{"compound": "SnCdSeTe", "space_group": "Pmc2_1, no. 26", "system": "in the SnGeSeTe lattice", "method": "HSE06", "theoretical band gap [eV]": 0.00}
{"compound": "La2Ni2Zn", "space_group": "Immm, no. 71", "method": "BEEF-vdW", "remark": "doubtful: it includes the strain energy of another functional's geometry", "ΔH_f [eV atom⁻¹]": -0.38}